| crystal | space group | functional | result | expt. |
|---|---|---|---|---|
| CuMnPtS4 | Imma | DFT (r2SCAN) | principal EFG component V_zz at the Cu site -2.01 ×10²¹ V/m²; quadrupole asymmetry parameter for copper 0.39; magnitude of the Cu quadrupole coupling constant 10.7 MHz; highest nuclear quadrupole resonance frequency of copper 5.47 MHz; principal EFG component V_zz at the Mn site -1.33 ×10²¹ V/m²; quadrupole asymmetry parameter for manganese 0.63 | - |
| Sc2GeSi | P2_1/m | DFT (r2SCAN) | CIELAB lightness 71; CIE a* 0.00; CIELAB b* -4; chroma (C*_ab) 4 | - |
| Fr2Cu3SnF12 | R-3m | DFT (r2SCAN) | m_h* (ab plane) 9.4 m0; hole mass parallel to the c-axis 3.8 m0 | - |
| Gd3Ag3Ge2Si | P-62m | DFT (r2SCAN) | principal EFG component V_zz at the Gd site 7.11 ×10²¹ V/m²; quadrupole asymmetry parameter for gadolinium 0.47; magnitude of the Gd quadrupole coupling constant 218 MHz; highest nuclear quadrupole resonance frequency of gadolinium 113 MHz; principal EFG component V_zz at the Ag site -0.47 ×10²¹ V/m²; quadrupole asymmetry parameter for silver 0.53 | - |
| LiAgAt2 | P3m1 | r²SCAN+SOC | energy separation of the spin-split valence bands 1 meV; energy separation of the spin-split conduction bands 13 meV; conduction-band spin-splitting constant α 0.63 eV Å | - |
| TbAl3Cl12 | P3_112 | r²SCAN+rVV10 | atomic volume 29.6 Å^3/atom | - |
| Pd3P2Se6S2 | P-3m1 | r²SCAN+rVV10 | ΔE(VB1–VB2) 0.00 eV | - |
| MgO | Ibam | r²SCAN+SOC | E_g (r2SCAN+SOC) 3.84 eV | MgO (Fm-3m): band gap = 7.83 eV |
| ScVSi | P4/nmm | DFT (r2SCAN) | principal EFG component V_zz at the Sc site -1.79 ×10²¹ V/m²; quadrupole asymmetry parameter for scandium 0.00; magnitude of the Sc quadrupole coupling constant 9.50 MHz; highest nuclear quadrupole resonance frequency of scandium 2.04 MHz; principal EFG component V_zz at the V site 0.74 ×10²¹ V/m²; quadrupole asymmetry parameter for vanadium 0.00 | - |
| Ba2YSb2 | Ibam | r²SCAN+rVV10 | magnetic moment per atom 0.00 μB/atom | - |
| C18H28Br2O2 | P-1 | r²SCAN+rVV10 | m_h at 3° to [100] 4.1 m0; hole effective mass at 20° from the c axis 17 m0 | - |
| Ba2ZnSbSe5 | Cmc21 | r²SCAN+rVV10 | principal EFG component V_zz at the Zn site 6.29 ×10²¹ V/m²; quadrupole asymmetry parameter for zinc 0.37; magnitude of the Zn quadrupole coupling constant 18.5 MHz; highest nuclear quadrupole resonance frequency of zinc 5.42 MHz; principal EFG component V_zz at the Sb site -8.03 ×10²¹ V/m²; quadrupole asymmetry parameter for antimony 0.41 | - |